Simulation summary

Within GGA-PBE, anti-CdI2-type Ti$_2$O (under biaxial strain of +1% in the (0001) plane) is found to have a calculated E$_g$ of 0.00 eV.
Within DFT-LDA, ordered Sn$_{0.25}$Ge$_{0.75}$ (Cmcm) is found to have a calculated E$_g$ of 0.00 eV.
Within HSE03, HfGeSi2O8 (Immm) (on the lattice of HfSnSi2O8) is found to have a calculated E$_g$ of 3.47 eV.
Within r2SCAN+rVV10, WPCl (P-6m2) (at 1 GPa) is found to have a calculated E$_g$ of 0.00 eV.